Ca2 Pt3 Zn1 [R3̄m, no. 166], neutral N in an interstitial position (Nᵢ), 24-atom cell, from the pure elements; optB88-vdW (remark: doubtful: it includes the strain energy of another functional's geometry); formation energy 1.75 eV
Cs2 Pb2 Se4 Sr1 [C2/m, no. 12]; MACE-MPA-0 (machine-learned potential); K0 13 GPa
Fe1 V2 W1 [Fm3̄m, no. 225]; MACE-MPA-0 (machine-learned potential); volume 13.4 Å³ per atom
Bi1 Ca1(110) slab [P4/mmm, no. 123], 7.9 Å film; WC (remark: doubtful); DOS within ~0.2 eV of EF 0.889 states/eV per atom
Sr3AlO4F [I4/mcm], Ge substituting for Al, 1 in 4; HSE (remark: doubtful: it includes the strain energy of another functional's geometry); substitution energy 5.85 eV
As1 Cu3 Se4 [I4̄2m, no. 121], Cd-for-As substitution (CdAs), 1 in 4; HSE; DOS within ~0.4 eV of EF 0.290 states/eV per atom
Al1 Co1 Nb1 [Pnma, no. 62]; GGA-PBEsol; K0 175 GPa
Sr3Fe3Si2SbO14 [P321], Zn substituting for Fe, 1 in 6; r²SCAN (remark: not the ground state); net spin magnetization integrated over the cell 24 Bohr magnetons; largest on-site spin moment 3.906 Bohr magnetons
N1 S1 Sc4(010) slab [C2/m, no. 12], 5.0 Å film; DFT-LDA (remark: doubtful: it includes the strain energy of another functional's geometry); surface formation energy 1.74 J m⁻²
Ba2 Cu1 Hg1 O4 [P4/mmm, no. 123]; GGA-PBEsol; DOS within ~0.4 eV of EF 0.101 states/eV per atom
Pd5 Se1(100) slab [C2/m, no. 12], 7.7 Å film; DFT-LDA (remark: doubtful: it includes the strain energy of another functional's geometry); surface formation energy 1.04 J m⁻²
I5 K1 Rb4(001) slab [I4/mmm, no. 139], 18.1 Å film; DFT-LDA (remark: doubtful: it includes the strain energy of another functional's geometry); surface formation energy 0.13 J m⁻²
B2 Mn2 Y1(100) slab [I4/mmm, no. 139], 3.4 Å film; PBEsol+SOC; surface formation energy 2.54 J m⁻²
Ta2PtAl3 [P63/mmc]; PET-OMat-S (machine-learned potential); volume 15.6 Å³ per atom
Br1 Cr2 I1 Te2 [Pmm2, no. 25], two-dimensional (2D) nanosheet, 1 layer; DFT-LDA; DOS within ~0.2 eV of EF 0.311 states/eV per atom; spin polarization around the Fermi energy 77.22 %; largest on-site spin moment 3.093 Bohr magnetons
Al1 N1 Nb1 Ti1 [P6̄m2, no. 187], neutral N monovacancy (VN), 32-atom cell; r²SCAN+SOC; DOS within ~0.4 eV of EF 0.455 states/eV per atom
AuSnBi2 [Pmmn], (100) surface, 3.9 Å film; optB88-vdW; work function Φ 4.34 eV
HgZn4S3Se2 [Imm2]; r²SCAN; lattice constant a 3.950 Å; lattice constant b 3.951 Å; lattice parameter c 28.20 Å
As2 Nb1 Si2 Zr1 [P4mm, no. 99], Ti-for-Zr substitution (TiZr), 1 in 4; r²SCAN; lattice constant a 3.536 Å; lattice parameter c 8.082 Å; average of the 9 shortest interatomic distances from the doping site 2.722 Å; lattice volume change on a per-atom basis -1.630 %
BaAu6Si8 [R-3], Ga substituting for Si (6-fold site), 1 in 16; GGA-PBEsol; substitution energy 0.18 eV
Al3 Ga2 N4 P2 Sc1 [Cm, no. 8]; r²SCAN; average electron effective mass 0.20 m₀
Al2 As1 P1 [R3, no. 146], Zn-for-Al substitution (ZnAl) (site 3 of 4), 1 in 16; MS-B86bl (remark: doubtful: it includes the strain energy of another functional's geometry); substitution energy 1.20 eV
MnFe2Ge [Fm-3m], (110) surface, 7.9 Å film; HSE; net magnetization 2.26 μ_B/atom
scandium digermanide(001) slab [Cmcm, no. 63], 5.7 Å film; HSE; DOS within ~0.2 eV of EF 0.354 states/eV per atom